Computed values

compound, space group, system, method, remark, result, experiment
Hf4BN3, No. 139, -, r²SCAN+rVV10, -, net magnetic moment μ 0.00 μ_B/atom, -
orthorhombic bismuth niobate, -, Ge_Bi, "r²SCAN, against HSE06's band edges", -, "donor transition level below the conduction band minimum 2.32 eV; energy of the defect's acceptor level (E_VBM = 0) 2.04 eV; deepest defect energy level (above the VBM or below the CBM, whichever is closer) 2.04 eV", -
Pt7B3, No. 186, -, r²SCAN, -, formation enthalpy -0.18 eV atom⁻¹, -
NbCrSi, P-62m, -, PBEsol, -, bulk modulus 227 GPa, -
BaLa8CoSi6O26, P3, -, "r²SCAN+U, quasi-harmonic to first order", -, "orientation-averaged CLTE at 300 K calculated with r²SCAN+U 9.0 ppm/K; average linear CTE (300–1000 K, r2SCAN+U) 10.0 ppm/K; thermodynamic Grüneisen parameter at 300 K from r2SCAN with a Hubbard U correction 1.46; αK_T at 300 K from r²SCAN+U 3.21 MPa/K", -
TaPt2, Cmcm, (001) surface, the study of adsorption in HSE06 (starting from r²SCAN's structures), -, adsorption energy E_ads of H at the HSE06 level -0.55 eV, -
Ni6InTe2, No. 119, -, r²SCAN+rVV10, with most of the surface rearranged, mean surface energy of the equilibrium morphology 0.50 J/m2; fraction of the Wulff shape covered by the predominant {hkl} family 66 %; equilibrium crystal shape (ECS) flatness 4.569; elongation of the crystal's equilibrium form 1; Wulff shape sphericity Ψ 0.66; energy of formation of a 5 nm nanocrystal 0.037 eV atom⁻¹, -
indium monoselenide, No. 58, -, HSE06, -, calculated band-gap energy 1.59 eV, "InSe (γ): band gap = 1.25 eV (direct, bulk)"